Simulation summary

4H-CSi (P63mc), C_i–Mg_Si pair, cubic-like Si lattice site (k), N↑ − N↓ = 1 at charge +1 and 0 at charge 0 (moments in μB), local-minimum but not lowest-energy structure at charge 0 by HISS + one-dimensional multiphonon theory with HSE06 coupling (remark: it has rearranged away from the named sites; such values missed their lab check badly, and real capture can be far faster) -> direct non-radiative multiphonon capture cross-section for holes at 300 K, defect initially in charge state 0 1.3e-16 cm²
ligand substitution in aqueous medium according to [Al(C2H4NO2)2(H2O)2]⁺ + C2H4NO2⁻ → [Al(C2H4NO2)3] + 2 H2O, ligand, in any protonation state: glycinate by r2SCAN-D4/SMD//B3LYP-D4 with no outer waters (remark: the same calculation in ωB97M-V/SMD missed its lab check; the method's mean absolute error on like measurements is 10.1 log units) -> binding constant expressed as log10 K at 25 °C 14.9